First-principles data

| Formula | Case | Functional | Remark | Result |
|---|---|---|---|---|
| gas-phase silylation Ir(MeCp)(cod) + SiH4 → Ir(SiH3)(cod) + MeCpH | MeCpH: 1-methylcyclopentadiene, cod: 1,5-cyclooctadiene | transition-state theory with Eckart tunneling on r2SCAN-D4//ωB97X-D3(BJ) | not checked against measurements; in ωB97M-V at 300 °C it's limited by the products' separation, so only an upper bound | log10 of the high-pressure-limit rate constant (cm³ molecule⁻¹ s⁻¹) at 100 °C -32.2; log10 of the high-pressure-limit rate constant (cm³ molecule⁻¹ s⁻¹) at 200 °C -26.6; log10 of the high-pressure-limit rate constant (cm³ molecule⁻¹ s⁻¹) at 300 °C -23.6; log10 of the high-pressure-limit rate constant (cm³ molecule⁻¹ s⁻¹) at 400 °C -21.9 |
| La/Mo co-substituted Pca2₁ HfO2 (La on 6.25% of cation sites, Mo on 3.12% of cation sites) | stress-free, single Hf29La2MoO64 special quasirandom structure, collective polarization reversal through the Pbcm intermediate with oxygen crossing the cation planes | r2SCAN+rVV10 | - | average anion displacement during polarization switching, measured against the cations 0.705 angstrom; Z* of an anion averaged over its travel -2.04 e |
| gas-phase DEA reaction GeH(OH)2 + e⁻ → Ge(OH)2⁻ + H | - | ωB97M-V//ωB97X-D3(BJ) | not checked against measurements | thermodynamic energy threshold E_thr at 0 K 0.97 eV |
| gaseous Zn(NCO)2 | name: bis(isocyanato)zinc | ωB97M-V without VV10//ωB97X-D3(BJ) | not checked against measurements | static electronic polarizability (α_xx + α_yy + α_zz)/3 9.44 Å^3 |
| decomposition of surface-bound MoOBr2 to surface-bound MoBr2 and oxygen adatom on Mo(111) | - | harmonic transition-state theory on rev-vdW-DF2 | this method missed its lab check on barriers | log10(k_f/s⁻¹) at 200 °C 7.9; log10(k_f/s⁻¹) at 300 °C 8.8; log10(k_f/s⁻¹) at 400 °C 9.5; log10(k_rev/s⁻¹) at 300 °C, per site at unit coverages 8.2 |
| bare Cu(111) | C atom (bonded to 3 H and N; one of 2 alike) of intact adsorbed 1,3-dimethylimidazol-2-ylidene, coverage 1.14 per nm² | r2SCAN ΔSCF on r2SCAN+rVV10 geometries | not checked against measurements; the hole is probably overscreened in this small cell | core-level C 1s binding-energy shift (relative to C bonded to 3 H and N in gaseous IMe, after adding the adsorbate-free surface's work function) -0.64 eV; final-state (screening) part of the C 1s shift (relative to C bonded to 3 H and N in gaseous IMe, after adding the adsorbate-free surface's work function) -2.42 eV |
| the gas-phase dissociative ionization e⁻ + BEt2 → BEt⁺ (rearranged) + C2H5 + 2 e⁻ | - | ωB97M-V//ωB97X-D3(BJ) | not checked against measurements | thermodynamic energy threshold E_thr at 0 K 11.51 eV |
| decomposition of surface-bound Ru(CH3)Cl3 to surface-bound RuCl3 and CH3 on aluminum-terminated RuAl(100) | - | harmonic transition-state theory on optB88-vdW//rev-vdW-DF2 | the same calculation in rev-vdW-DF2 missed its lab check on barriers; a bond is so stretched that an adsorbate may be little more than its pieces; further bonds break past the saddle | log10(k_rev/s⁻¹) at 300 °C, per site at unit coverages 3.4 |
| low-density amorphous InGaZnO4 (5.53 g/cm³) | Zn atom (neighbours O at 1.89, 1.93 and 2.14 Å; H at 1.67 Å; nearest metal Zn at 2.80 Å; 1.67 Å from the defect) at an O vacancy holding one H (charge -1; as H on metal; the missing O was bonded to 1 In and 2 Zn; nearest metals Zn at 1.2 Å, In at 1.9 Å, Zn at 2.1 Å, Ga at 3.1 Å and Zn at 3.7 Å) | DFT (r2SCAN) | not checked against measurements; a learned potential made the glass; metals trap two of the electrons, and in HSE06 such forms are almost never as stable as charge +1; includes a lasting rearrangement of the glass; without the cell's charged background, about 0.2 eV higher per unit of positive charge; with the core hole its sign may differ | ΔE_B(Zn 1s, initial state) with respect to the pristine-film Zn average 0.52 eV; initial-state Zn 1s core-level binding energy shift relative to the same atom in the defect-free structure 0.53 eV |
| a-Al2O3 (7.2 OH/nm²) | hexafluoroacetylacetone (enol) adsorbed, slab cell with a surface area of 1.11 nm² | r2SCAN+rVV10 | one patch of a glass that a learned potential made; the slab has a lower form | minimum O(molecule)–Al(surface) distance 1.91 angstrom; minimum H(molecule)–O(surface) distance 1.44 angstrom; minimum F(molecule)–H(surface) distance 2.06 angstrom; percentage elongation of the most stretched O-H bond of the adsorbate 4 %; total Bader charge of the adsorbed molecule -0.14 e |
| solid Li2(diglyme)(hfac)2(H2O) | molecular crystal, SG P-1, 2 f.u./primitive cell, disordered structure treated as ordered | rev-vdW-DF2 | this method missed its lab check on differences between like compounds; this functional's sublimation energies depend on the pseudopotentials | static sublimation energy without vibrational contributions 175.8 kJ/mol; enthalpy of sublimation at 298 K, estimated as the static sublimation energy minus 2RT 170.8 kJ/mol; E_coh (relative to isolated molecules at the in-crystal geometry) 196.5 kJ/mol; monomer relaxation energy E(optimized) − E(crystal geometry) -20.7 kJ/mol |
| (-111)-oriented monoclinic HfO2 after surface hydroxylation (2.3 × 10¹⁴ terminal and 2.3 × 10¹⁴ bridging OH groups/cm²) | N atom (in C4H12HfN2; bonded to 2 C and Hf) of the adsorbed product of the step O-H* + O-Hf(NMe2)3* → (O)2Hf(NMe2)2* + HNMe2 (earlier: Hf(NMe2)4 binds at O-H and loses NMe2 as HNMe2), adsorbed at a surface density of 0.76 × 10¹⁴ per cm² | r2SCAN+rVV10 | the product may have lower forms | d(N–C) 1.45 angstrom; d(N–Hf) 2.02 angstrom; height h above the top non-H atom of the adsorbate-free slab 2.0 angstrom |